According to GGA-PBEsol, Si diffusion along the Σ17 (530)[001] symmetric tilt grain boundary in bcc Mo (remark: the same calculation in r2SCAN missed its lab check) has a ΔE$_{sub}$ of Si relative to the most stable Si state there of 0.00 eV, a relative energy of the substitutional Si–vacancy pair on Mo sites, referenced to the most stable Si state there of 1.10 eV and a relative energy of the Si interstitial or interstitialcy, referenced to the most stable Si state there of 0.29 eV. At the RPBE level, silicon diffusing through bulk copper (remark: the same calculation in r2SCAN missed its lab check) shows a ΔE$_{sub}$ of Si relative to the most stable Si state there of 0.00 eV and a relative energy of the substitutional Si–vacancy pair on Cu sites, referenced to the most stable Si state there of 0.91 eV. According to GGA-PBEsol, Si diffusion along the coincidence interface of Mo(110) with Si-terminated 3C-SiC(111) (6:5 surface unit cells, twist angle 19.5°, in-plane strain in SiC of 2.3% and 0.2%) (remark: the same calculation in r2SCAN missed its lab check; an idealized interface) has a ΔE$_{sub}$ of Si relative to the most stable Si state there of 0.00 eV.